{"compound": "amorphous InGaO_x (In/Ga = 1/2)", "system": "O atom (bonded to 1 In and 2 Ga; 2.76 Å from the defect) at interstitial H (charge -1; as H on metal; nearest metals Ga at 1.5 Å, In at 3.0 Å, In at 3.0 Å, Ga at 3.1 Å and Ga at 3.2 Å)", "method": "r²SCAN", "remark": "such values missed their lab check; a learned potential made the glass; usually not the lowest form at this charge", "¹⁷O quadrupole coupling constant (C_Q) [MHz]": 4.54, "ηQ": 0.41}